{"compound": "Ti2SnMoS8", "space_group": "Pmm2", "method": "DFT-LDA", "electronic density of states near the Fermi level (within about 0.4 eV) [states/eV per atom]": 0.571}
{"compound": "tetragonal pentamolybdenum trisilicide", "space_group": "No. 140", "system": "under 2 GPa pressure", "method": "GGA-PBEsol", "electronic density of states near the Fermi level (within about 0.4 eV) [states/eV per atom]": 0.644}
{"compound": "Pb2AsP", "space_group": "No. 38", "method": "MS2", "electronic density of states near the Fermi level (within about 0.4 eV) [states/eV per atom]": 0.353}
{"compound": "Zr4S2Se5Te", "space_group": "No. 156", "method": "rSCAN", "electronic density of states near the Fermi level (within about 0.4 eV) [states/eV per atom]": 0.206}
{"compound": "W2MoBaSe3", "space_group": "No. 11", "method": "OFR2", "electronic density of states near the Fermi level (within about 0.4 eV) [states/eV per atom]": 0.414}
{"compound": "NiMo5Nb6", "space_group": "No. 71", "method": "r²SCAN", "electronic density of states near the Fermi level (within about 0.4 eV) [states/eV per atom]": 0.696, "Hill-averaged shear modulus G_H [GPa]": 85.02, "VRH-averaged elastic modulus E [GPa]": 225.7, "isotropic Poisson ratio (VRH)": 0.327, "polycrystalline longitudinal sound velocity [km/s]": 5.974, "transverse elastic wave velocity in the polycrystal [km/s]": 3.027}
{"compound": "Zr2FeIr", "space_group": "P4/mmm", "system": "spins up-up-down", "method": "SCAN+rVV10", "electronic density of states near the Fermi level (within about 0.4 eV) [states/eV per atom]": 0.637, "near-E_F spin polarization [%]": 7.73, "highest spin moment of any atom [μB]": 1.663}
{"compound": "Ga8Ni3CoSr4", "space_group": "No. 8", "method": "HSEsol", "electronic density of states near the Fermi level (within about 0.4 eV) [states/eV per atom]": 0.429}
{"compound": "Pd8Pb2Bi", "space_group": "C2/m", "method": "r²SCAN+SOC", "electronic density of states near the Fermi level (within about 0.4 eV) [states/eV per atom]": 0.480}
{"compound": "In3HgZn2Ba6", "space_group": "No. 71", "method": "GGA-PBEsol", "electronic density of states near the Fermi level (within about 0.4 eV) [states/eV per atom]": 0.721}
{"compound": "Ir3Al3Ti2", "space_group": "No. 166", "method": "BEEF-vdW", "electronic density of states near the Fermi level (within about 0.4 eV) [states/eV per atom]": 0.498}
{"compound": "Y4GeBiSe2", "space_group": "No. 74", "method": "GGA-PBEsol", "electronic density of states near the Fermi level (within about 0.4 eV) [states/eV per atom]": 0.288}
{"compound": "CoMnB2", "space_group": "No. 26", "system": "under 6 GPa pressure", "method": "GGA-PBEsol", "electronic density of states near the Fermi level (within about 0.4 eV) [states/eV per atom]": 0.720, "near-E_F spin polarization [%]": -25.39, "Hill-averaged shear modulus G_H [GPa]": 166.3, "VRH-averaged elastic modulus E [GPa]": 426.4, "highest spin moment of any atom [μB]": 1.503, "isotropic Poisson ratio (VRH)": 0.282}
{"compound": "Ag3AuIn8", "space_group": "I4122", "method": "GGA-PBEsol", "remark": "doubtful", "electronic density of states near the Fermi level (within about 0.4 eV) [states/eV per atom]": 0.355}
{"compound": "Ta3WTe8", "space_group": "No. 187", "method": "HSE", "electronic density of states near the Fermi level (within about 0.4 eV) [states/eV per atom]": 0.415}
{"compound": "AuPd2Te6", "space_group": "No. 162", "system": "P-31m ordering, 33% unlike pairs", "method": "GGA-PBEsol", "electronic density of states near the Fermi level (within about 0.4 eV) [states/eV per atom]": 0.510, "total energy minus that of the P-31m configuration in which 67% of pairs are unlike [meV atom⁻¹]": 5.441}
{"compound": "Zn5CdSnO7", "space_group": "No. 160", "method": "r²SCAN", "electronic density of states near the Fermi level (within about 0.4 eV) [states/eV per atom]": 0.067}
{"compound": "AuSn2Sb3", "space_group": "Cm", "method": "r²SCAN", "electronic density of states near the Fermi level (within about 0.4 eV) [states/eV per atom]": 0.244}
{"compound": "Sr2HgSn", "space_group": "P4/mmm", "system": "P4/mmm order with 67% unlike pairs", "method": "GGA-PBEsol", "electronic density of states near the Fermi level (within about 0.4 eV) [states/eV per atom]": 0.442, "relative energy E_rel (reference: Fm-3m ordering) [meV atom⁻¹]": 52.16}
{"compound": "Mo2NbTa3", "space_group": "No. 139", "system": "+1% equibiaxial strain in (001), other strain components zero", "method": "AM05", "electronic density of states near the Fermi level (within about 0.4 eV) [states/eV per atom]": 1.036}
{"compound": "Au2V", "space_group": "No. 63", "method": "HLE17", "electronic density of states near the Fermi level (within about 0.4 eV) [states/eV per atom]": 0.592, "highest spin moment of any atom [μB]": 2.749}
{"compound": "BiTh", "space_group": "No. 166", "method": "r²SCAN-L", "electronic density of states near the Fermi level (within about 0.4 eV) [states/eV per atom]": 1.124}
{"compound": "Al2Ti", "space_group": "No. 141", "system": "-1.5% isotropic strain within the (001) plane", "method": "DFT-LDA", "electronic density of states near the Fermi level (within about 0.4 eV) [states/eV per atom]": 0.461}
{"compound": "Co6PtNi", "space_group": "No. 129", "system": "lattice fixed to that of NiPtCu6", "method": "r²SCAN", "electronic density of states near the Fermi level (within about 0.4 eV) [states/eV per atom]": 0.869, "near-E_F spin polarization [%]": -68.89, "highest spin moment of any atom [μB]": 2.098}